First-principles data

1. Nb2VMn3 (space group P4/mmm), +1% biaxial strain in the (110) plane: MACE-MPA-0 (machine-learned potential) strain energy 2.409 meV atom⁻¹, mean in-plane stress (negative in compression) 2.755 GPa
2. SnHfSi₂O₈ (space group P2/m): PBEsol direction-averaged hole mass mh (harmonic mean) 1.474 m0, shear modulus (VRH average) 133.5 GPa, polycrystalline Young's modulus (Hill) 340.0 GPa, ν (Hill average) 0.273, longitudinal wave velocity of the polycrystalline aggregate 8.026 km s⁻¹